First-principles data

r2SCAN+rVV10 shifted to the HSE06 gap predicts that Al2Si4O10(O2) (P-1) has a refractive index n (λ → ∞) of 1.53, an ε_∞ of 2.35, a RI at 589 nm of 1.54, a static electronic birefringence of 0.049, a birefringence at 589 nm of 0.051 and an Abbe number V_d of 95.
r2SCAN+rVV10 shifted to the HSE06 gap gives RbPb2PuCl8 (Pmmm) a refractive index n (λ → ∞) of 1.83, an ε_∞ of 3.34, a RI at 589 nm of 1.86, a static electronic birefringence of 0.019, a birefringence at 589 nm of 0.020 and an Abbe number V_d of 42.
r2SCAN+U shifted to the HSE06 gap predicts that Sr2CrO4 (P2_1/c) has a refractive index n (λ → ∞) of 1.89, an ε_∞ of 3.56, a RI at 589 nm of 1.93, a static electronic birefringence of 0.074, a birefringence at 589 nm of 0.081 and an Abbe number V_d of 28.
r2SCAN+rVV10 shifted to the HSE06 gap predicts that Ba6AsSe3S2 (C2/m) has a refractive index n (λ → ∞) of 2.29, an ε_∞ of 5.24, a RI at 589 nm of 2.42, a static electronic birefringence of 0.045, a birefringence at 589 nm of 0.178 and a direct absorption onset at α = 1 μm⁻¹ of 1.21 eV.
r2SCAN shifted to the HSE06 gap with spin–orbit coupling predicts that SrLa2Te4 (I-42d) has a refractive index n (λ → ∞) of 3.02, an ε_∞ of 9.10, a RI at 589 nm of 3.70, a static electronic birefringence of 0.002, a birefringence at 589 nm of 0.020 and a direct absorption onset at α = 1 μm⁻¹ of 1.91 eV.
r2SCAN shifted to the HSE06 gap gives V2WO8 (Cm) a refractive index n (λ → ∞) of 2.28, an ε_∞ of 5.20, a RI at 589 nm of 2.40, a static electronic birefringence of 0.111, a birefringence at 589 nm of 0.172 and an Abbe number V_d of 14.
r2SCAN shifted to the HSE06 gap gives NaCaGdF6 (P3) a refractive index n (λ → ∞) of 1.48, an ε_∞ of 2.19, a RI at 589 nm of 1.48, a static electronic birefringence of 0.008, a birefringence at 589 nm of 0.008 and an Abbe number V_d of 130.
r2SCAN shifted to the HSE06 gap gives Ca2Cu2ThS5 (C2/m) a refractive index n (λ → ∞) of 2.54, an ε_∞ of 6.44, a RI at 589 nm of 2.78, a static electronic birefringence of 0.124, a birefringence at 589 nm of 0.162 and a direct absorption onset at α = 1 μm⁻¹ of 1.92 eV.
r2SCAN+rVV10 shifted to the HSE06 gap gives Ba4GeI4 (C2/m) a refractive index n (λ → ∞) of 2.50, an ε_∞ of 6.23, a RI at 589 nm of 2.13, a static electronic birefringence of 0.137, a birefringence at 589 nm of 0.209 and a direct absorption onset at α = 1 μm⁻¹ of 0.84 eV.
r2SCAN shifted to the HSE06 gap gives Ca2HfTiN4 (P2/m) a refractive index n (λ → ∞) of 2.96, an ε_∞ of 8.75, a RI at 589 nm of 3.79, a static electronic birefringence of 0.241, a birefringence at 589 nm of 0.299 and a direct absorption onset at α = 1 μm⁻¹ of 1.89 eV.
r2SCAN+U+rVV10 shifted to the HSE06 gap gives W2OF8 (P2/c) a refractive index n (λ → ∞) of 1.88, an ε_∞ of 3.54, a RI at 589 nm of 2.22, a static electronic birefringence of 0.481, a birefringence at 589 nm of 1.103 and a direct absorption onset at α = 1 μm⁻¹ of 2.08 eV.
r2SCAN+rVV10 shifted to the HSE06 gap predicts that C15H15NO6S (P-1) has a refractive index n (λ → ∞) of 1.78, an ε_∞ of 3.17, a RI at 589 nm of 1.86, a static electronic birefringence of 0.492, a birefringence at 589 nm of 0.625 and an Abbe number V_d of 11.
r2SCAN+rVV10 shifted to the HSE06 gap gives Rb3KCl4 (Pm-3m) a refractive index n (λ → ∞) of 1.54, an ε_∞ of 2.38, a RI at 589 nm of 1.56, an Abbe number V_d of 51, a direct absorption onset at α = 1 μm⁻¹ of 6.38 eV and a calculated absorption onset relative to the band gap of 0.01 eV.
r2SCAN+rVV10 shifted to the HSE06 gap predicts that strontium nitride bromide (P6_3/mmc) has a refractive index n (λ → ∞) of 2.11, an ε_∞ of 4.43, a RI at 589 nm of 2.22, a static electronic birefringence of 0.026, a birefringence at 589 nm of 0.025 and an Abbe number V_d of 12.
r2SCAN+U+rVV10 shifted to the HSE06 gap gives Cs2PbCrCl6 (I4/m) a refractive index n (λ → ∞) of 1.83, an ε_∞ of 3.34, a RI at 589 nm of 1.88, a static electronic birefringence of 0.026, a birefringence at 589 nm of 0.034 and a direct absorption onset at α = 1 μm⁻¹ of 2.72 eV.
r2SCAN shifted to the HSE06 gap predicts that SrB2Se4 (P2_1/c) has a refractive index n (λ → ∞) of 2.36, an ε_∞ of 5.59, a RI at 589 nm of 2.47, a static electronic birefringence of 0.071, a birefringence at 589 nm of 0.085 and an Abbe number V_d of 17.
r2SCAN+rVV10 shifted to the HSE06 gap gives Y2CBr2 (P-3m1) a refractive index n (λ → ∞) of 2.58, an ε_∞ of 6.66, a RI at 589 nm of 2.55, a static electronic birefringence of 0.273, a birefringence at 589 nm of 0.074 and a direct absorption onset at α = 1 μm⁻¹ of 1.65 eV.
r2SCAN shifted to the HSE06 gap with spin–orbit coupling predicts that P2TeO6F2 (P-3) has a refractive index n (λ → ∞) of 1.77, an ε_∞ of 3.13, a RI at 589 nm of 1.81, a static electronic birefringence of 0.061, a birefringence at 589 nm of 0.068 and an Abbe number V_d of 26.
r2SCAN+rVV10 shifted to the HSE06 gap gives Cs2Y2Te3Se (P3m1) a refractive index n (λ → ∞) of 2.43, an ε_∞ of 5.90, a RI at 589 nm of 2.68, a static electronic birefringence of 0.086, a birefringence at 589 nm of 0.169 and a direct absorption onset at α = 1 μm⁻¹ of 2.79 eV.
r2SCAN+U+rVV10 shifted to the HSE06 gap predicts that V2OF7 (Cm) has a refractive index n (λ → ∞) of 1.63, an ε_∞ of 2.65, a RI at 589 nm of 1.65, a static electronic birefringence of 0.128, a birefringence at 589 nm of 0.136 and an Abbe number V_d of 37.
r2SCAN+rVV10 shifted to the HSE06 gap gives C8H15ClFNO4 (P-1) a refractive index n (λ → ∞) of 1.57, an ε_∞ of 2.46, a RI at 589 nm of 1.58, a static electronic birefringence of 0.075, a birefringence at 589 nm of 0.079 and an Abbe number V_d of 61.
r2SCAN+U shifted to the HSE06 gap gives SrVSi2O6 (C2/c) a refractive index n (λ → ∞) of 1.74, an ε_∞ of 3.04, a RI at 589 nm of 1.76, a static electronic birefringence of 0.030, a birefringence at 589 nm of 0.032 and an Abbe number V_d of 53.
r2SCAN shifted to the HSE06 gap predicts that RaPtTeO6 (P312) has a refractive index n (λ → ∞) of 1.99, an ε_∞ of 3.97, a RI at 589 nm of 2.04, a static electronic birefringence of 0.128, a birefringence at 589 nm of 0.148 and an Abbe number V_d of 26.
r2SCAN shifted to the HSE06 gap gives Ba2Ag2SeSF2 (P4mm) a refractive index n (λ → ∞) of 2.24, an ε_∞ of 5.01, a RI at 589 nm of 2.38, a static electronic birefringence of 0.038, a birefringence at 589 nm of 0.080 and a direct absorption onset at α = 1 μm⁻¹ of 2.41 eV.
r2SCAN+rVV10 shifted to the HSE06 gap gives Cs2Cu2GeBr6 (C2/m) a refractive index n (λ → ∞) of 2.15, an ε_∞ of 4.62, a RI at 589 nm of 2.38, a static electronic birefringence of 0.063, a birefringence at 589 nm of 0.065 and a direct absorption onset at α = 1 μm⁻¹ of 2.31 eV.
r2SCAN+U+rVV10 shifted to the HSE06 gap gives C2H14F2Fe2N2O10S2 (P-1) a refractive index n (λ → ∞) of 1.59, an ε_∞ of 2.54, a RI at 589 nm of 1.61, a static electronic birefringence of 0.020, a birefringence at 589 nm of 0.021 and an Abbe number V_d of 70.
r2SCAN+rVV10 shifted to the HSE06 gap gives Cu2IBr (I-42d) a refractive index n (λ → ∞) of 2.22, an ε_∞ of 4.94, a RI at 589 nm of 2.34, a static electronic birefringence of 0.007, a birefringence at 589 nm of 0.008 and a direct absorption onset at α = 1 μm⁻¹ of 2.49 eV.
r2SCAN+rVV10 shifted to the HSE06 gap predicts that Tl2Cd(TeO3)2 (C2/m) has a refractive index n (λ → ∞) of 2.24, an ε_∞ of 5.00, a RI at 589 nm of 2.36, a static electronic birefringence of 0.139, a birefringence at 589 nm of 0.174 and a direct absorption onset at α = 1 μm⁻¹ of 2.96 eV.
r2SCAN+rVV10 shifted to the HSE06 gap predicts that AmO2(IO3)2 (P21/c) has a refractive index n (λ → ∞) of 2.09, an ε_∞ of 4.38, a RI at 589 nm of 2.18, a static electronic birefringence of 0.145, a birefringence at 589 nm of 0.181 and an Abbe number V_d of 15.
r2SCAN+rVV10 shifted to the HSE06 gap gives Rb2SrZn2Se4 (C2/m) a refractive index n (λ → ∞) of 2.17, an ε_∞ of 4.71, a RI at 589 nm of 2.28, a static electronic birefringence of 0.055, a birefringence at 589 nm of 0.060 and a direct absorption onset at α = 1 μm⁻¹ of 2.88 eV.
r2SCAN shifted to the HSE06 gap predicts that AgSb2O6 (C2/m) has a refractive index n (λ → ∞) of 2.42, an ε_∞ of 5.87, a RI at 589 nm of 4.53, a static electronic birefringence of 0.581, a birefringence at 589 nm of 3.773 and a direct absorption onset at α = 1 μm⁻¹ of 1.90 eV.
r2SCAN+rVV10 shifted to the HSE06 gap predicts that K2HgSnSe4 (I-42m) has a refractive index n (λ → ∞) of 2.49, an ε_∞ of 6.22, a RI at 589 nm of 2.76, a static electronic birefringence of 0.291, a birefringence at 589 nm of 0.349 and a direct absorption onset at α = 1 μm⁻¹ of 2.51 eV.